Calculated properties

Formula, Space group, System, Functional, Result
Pb₂AsNbO₆, "Amm2, no. 38", on the lattice of Pb2SbNbO6, PBE, mean distance to the closest neighbouring atom 1.928 angstrom; average distance from the As site to its 2 nearest neighbors 1.770 angstrom
layered perovskite Sr₂MoO₄, "I4/mmm, no. 139", "+2.4% uniaxial strain along [110], other dimensions held", PBEsol, mean distance to the closest neighbouring atom 2.127 angstrom; min. Mo–1NN distance 1.961 angstrom; longest Mo bond length in the first coordination shell 2.092 angstrom
tin(II) sulfate, -, "2D sheet, -0.5% biaxial strain in its plane", PBEsol, mean distance to the closest neighbouring atom 1.602 angstrom; separation of the outermost nuclei along the surface normal 4.885 angstrom; min. Sn–1NN distance 2.174 angstrom; longest Sn bond length in the first coordination shell 2.184 angstrom
ZrSeTe, -, 2D sheet, r²SCAN, mean distance to the closest neighbouring atom 2.784 angstrom; separation of the outermost nuclei along the surface normal 3.504 angstrom; cell length a 3.828 angstrom; average distance from the Zr site to its 6 nearest neighbors 2.824 angstrom